Computed values

compound & system & functional & remark & formation energy at the electrode's Fermi level (against fcc Al and hcp Hf) [eV] \\
\hline
Al-for-Hf substitution in a monoclinic HfO$_{2}$(010) stack with TiN(001) electrodes on both sides and 3.7 extra O per nm² & 3.3 Å from the electrode's outer plane at interface 1, in the monoclinic HfO2, at a site bonded to 6 O, 9.4×10¹³ per cm² & DFT (r2SCAN) & one site in one model; not checked against measurements & 1.59 \\